Computed values

Within r2SCAN+rVV10, BN in P63/mmc (-1% biaxial strain in the (0001) plane) is found to have an energy relative to the unstrained cell of 6.416 meV/atom and a mean in-plane stress, positive in tension of -11.85 GPa. Within CHGNet 0.3.0 (machine-learned potential), ordered Ge₀.₅Si₀.₅O₂ in I4̄ (-2% biaxial strain parallel to (001)) is found to have an energy relative to the unstrained cell of 1.400 meV/atom and a mean in-plane stress, positive in tension of -0.697 GPa. Within MEAM (force field), MnFe in Pm3̄m (ε_[111] = -1.5%, uniaxial) is found to have an energy relative to the unstrained cell of 2.302 meV/atom and a uniaxial stress, positive in tension of -4.159 GPa. B1 NaCl (ε_[001] = -1%, uniaxial) was studied in PET-MAD-S 1.6 (machine-learned potential), where its energy relative to the unstrained cell equals 0.394 meV/atom and its uniaxial stress, positive in tension equals -0.588 GPa. corundum-type In₂O₃ in R3̄c (+1% biaxial strain parallel to (0001)) was studied in PET-OMat-S+D3(BJ) (machine-learned potential), where its energy relative to the unstrained cell equals 2.372 meV/atom and its mean in-plane stress, positive in tension equals 2.923 GPa. W₃MoGeSi₇ in Cm (ε_biax = +3.6% in the (001) plane, all other strains zero) was studied in SevenNet-l3i5 (machine-learned potential), where its energy relative to the unstrained cell equals 49.09 meV/atom and its mean in-plane stress, positive in tension equals 14.24 GPa. Cu2NiSn in Pm (+1% uniaxial strain along [100], other dimensions held) was studied in MACE-MPA-0 (machine-learned potential), where its energy relative to the unstrained cell equals 0.754 meV/atom and its uniaxial stress, positive in tension equals 1.715 GPa. In₃GaSe₃S in P3m1 (-0.75% biaxial strain parallel to (0001)) was studied in SevenNet-l3i5+D3(BJ) (machine-learned potential), where its energy relative to the unstrained cell equals 0.828 meV/atom and its mean in-plane stress, positive in tension equals -0.668 GPa. Within DFT-LDA, ordered Zr₀.₅Ti₀.₅O₂ in Cm (uniaxial [010] strain of +1.6%, laterally clamped) is found to have an energy relative to the unstrained cell of 2.655 meV/atom and a uniaxial stress, positive in tension of 3.989 GPa. Within PET-OMat-S (machine-learned potential), Ge7Si3 in R3m (-0.8% biaxial strain in the (10-10) plane) is found to have an energy relative to the unstrained cell of 1.386 meV/atom and a mean in-plane stress, positive in tension of -1.238 GPa. Within PBE+D3, MgS in P6₃mc (+1.2% biaxial strain parallel to (0001)) is found to have an energy relative to the unstrained cell of 2.156 meV/atom and a mean in-plane stress, positive in tension of 1.100 GPa. Al₂Ga₂P₂AsSb in Cm (-1.5% biaxial strain parallel to (100)) was studied in GFN1-xTB (tight binding), where its energy relative to the unstrained cell equals 4.701 meV/atom and its mean in-plane stress, positive in tension equals -2.224 GPa.